Within r²SCAN, a (10-1)-oriented surface of Lu₁₅InO₁₆Se₈ in Cm is found to have a surface energy per unit area of 0.96 J/m^2.

Within r²SCAN, a (10-12)-oriented surface of Ac₄Pt₃Te (actinium platinum telluride) in P6₃/mmc is found to have a work function of 3.06 eV.

Within r2SCAN+rVV10, a (102)-oriented surface of Ba₂Ag₅Sn₃ intermetallic in P4mm is found to have a surface energy per unit area of 0.84 J/m^2.

The (001) surface of HfVSi in P4/nmm was studied in r²SCAN, where its surface energy per unit area equals 2.44 J/m^2.

Cs₂NaSbCl₆ double perovskite in Fm-3m was studied in r2SCAN+rVV10, where its mass per unit volume equals 3.40 g/cc, its decomposition energy (negative if stable) equals -4 meV atom⁻¹ and its cohesive energy of the solid equals 3.20 eV/atom.

Within r²SCAN, the (111) surface of Co2HfAl in Fm-3m is found to have a surface energy per unit area of 2.71 J/m^2.

A (100)-oriented surface of Li₃CaAg₂ intermetallic in C2/m was studied in r²SCAN, where its H₂O adsorption energy (r2SCAN) equals -0.80 eV, its NH₃ adsorption energy (r2SCAN) equals -0.75 eV and its r²SCAN relative adsorption energy ΔΔE_ads(H₂O − NH₃) equals -0.048 eV.

Within r²SCAN, Ba₂CoO₄ (barium cobalt oxide) in Pnma is found to have a net magnetization of 0.00 Bohr magnetons per atom.

Within r²SCAN, a (331)-oriented surface of ordered GaAs₀.₇₅P₀.₂₅ in P-43m (remark: may be polar) is found to have a surface energy per unit area of 0.96 J/m^2.

A (111)-oriented surface of Co₃CdN (cobalt cadmium nitride) in Pm-3m was studied in r²SCAN, where its surface energy per unit area equals 1.54 J/m^2.

Within r2SCAN+rVV10, NaGeP in P63mc is found to have a mass per unit volume of 3.30 g/cc, a decomposition energy (negative if stable) of -14 meV atom⁻¹ and a cohesive energy of the solid of 3.29 eV/atom.

Within HSE06, K₂TcBr₄Cl₂ in I4/mmm is found to have a calculated smallest direct band-gap energy E_g,dir of 2.68 eV and a calculated E_g (with SOC) of 2.64 eV.

Within r²SCAN, MoCrC (molybdenum chromium carbide) in P2₁/c is found to have an elongation of the Wulff shape of 1.13, a flatness of the Wulff polyhedron of 1.005, a percentage of total facet area from the dominant form in the equilibrium morphology of 25 %, an average surface energy of the equilibrium crystal shape of 2.57 J/m^2, a formation energy ΔE_f for a 5 nm crystallite of 0.199 eV/atom and a sphericity of the Wulff shape of 0.93.

B1 NbC was studied in r²SCAN, where its enthalpy of formation equals -0.64 eV/atom. When it is measured, the formation enthalpy is -33.2 kcal/mol (298 K).

An isolated Pt impurity in Hf₂N (hafnium nitride) in P4₂/mnm was studied in r²SCAN, where its dilute heat of solution of Pt equals 1.66 eV, its E_sol(Pt) at the solubility limit equals 4.29 eV and its V(cell with one Pt solute) − V(pristine cell) equals 22.0 Å³.

Within r2SCANh, Li₂HgSiSe₄ in I-42m is found to have a net magnetization of 0.00 Bohr magnetons per atom.